{"formula": "monoclinic BaBiO3", "sg": "C2/m", "case": "K substituting for Ba, 1 in 6", "xc": "r2SCAN", "unit cell dimension a [angstrom]": 10.60, "unit cell dimension b [angstrom]": 6.122, "length of lattice vector c [angstrom]": 6.152, "mean distance between the dopant and its 5 nearest neighbours [angstrom]": 2.944, "relative change in mean atomic volume [%]": -1.766}
{"formula": "La₄Ir₃Ga", "sg": "Pmm2", "xc": "r2SCAN", "unit cell dimension a [angstrom]": 4.058, "unit cell dimension b [angstrom]": 4.434, "length of lattice vector c [angstrom]": 11.08}
{"formula": "MgSc₂MnO₆", "sg": "R-3", "xc": "r2SCAN", "unit cell dimension a [angstrom]": 5.268, "length of lattice vector c [angstrom]": 13.14}
{"formula": "ordered Al₀.₇₅Ga₀.₂₅Sb₀.₇₅As₀.₂₅", "sg": "R3m", "case": "Sn_Sb, doped with 8.33% tin", "xc": "r2SCAN", "unit cell dimension a [angstrom]": 8.561, "length of lattice vector c [angstrom]": 10.47, "mean distance between the dopant and its 4 nearest neighbours [angstrom]": 2.629, "relative change in mean atomic volume [%]": 0.081}
{"formula": "NbPd2", "sg": "I4/mmm", "xc": "r2SCAN", "unit cell dimension a [angstrom]": 3.365, "length of lattice vector c [angstrom]": 8.425, "density ρ [g/cm³]": 10.64, "average nearest-neighbor distance [angstrom]": 2.749, "minimum interatomic distance [angstrom]": 2.749}
{"formula": "Y2Ni4CuAs3", "sg": "P-4m2", "xc": "r2SCAN", "unit cell dimension a [angstrom]": 4.020, "length of lattice vector c [angstrom]": 9.504}
{"formula": "W₃Se₂Te₄", "sg": "P3m1", "case": "In_W (site 2 of 3), 1 in every 12 substituted", "xc": "r²SCAN+rVV10", "unit cell dimension a [angstrom]": 3.512, "length of lattice vector c [angstrom]": 21.28, "mean distance between the dopant and its 6 nearest neighbours [angstrom]": 2.700, "relative change in mean atomic volume [%]": 2.529}
{"formula": "Sc₅AlN₆", "sg": "P-3m1", "case": "Cd_Sc (site 3 of 3), 1 in every 20 substituted", "xc": "r2SCAN", "unit cell dimension a [angstrom]": 3.142, "length of lattice vector c [angstrom]": 15.35, "mean distance between the dopant and its 6 nearest neighbours [angstrom]": 2.346, "relative change in mean atomic volume [%]": 0.731}
{"formula": "Ga₂Al₁₁GeB₂N₁₆", "sg": "Fmm2", "xc": "r2SCAN", "unit cell dimension a [angstrom]": 12.16, "unit cell dimension b [angstrom]": 12.36, "length of lattice vector c [angstrom]": 8.521}
{"formula": "Ga₂AlP₃", "sg": "Pm", "case": "Sn_Al (site 1 of 2), 1 in every 4 substituted", "xc": "r2SCAN", "unit cell dimension a [angstrom]": 6.732, "unit cell dimension b [angstrom]": 3.898, "length of lattice vector c [angstrom]": 9.494, "mean distance between the dopant and its 4 nearest neighbours [angstrom]": 2.529, "relative change in mean atomic volume [%]": 1.952}
{"formula": "NaBeP", "sg": "P-6m2", "case": "Al_Be, doped with 8.33% aluminum", "xc": "r2SCAN", "unit cell dimension a [angstrom]": 3.690, "length of lattice vector c [angstrom]": 4.466, "mean distance between the dopant and its 3 nearest neighbours [angstrom]": 2.270, "relative change in mean atomic volume [%]": 1.611}
{"formula": "Mg₂Cd₄SeTe₅", "sg": "P3m1", "case": "As_Te (site 1 of 5), 1 in every 15 substituted", "xc": "r2SCAN", "unit cell dimension a [angstrom]": 4.534, "length of lattice vector c [angstrom]": 22.32, "mean distance between the dopant and its 4 nearest neighbours [angstrom]": 2.576, "relative change in mean atomic volume [%]": -1.349}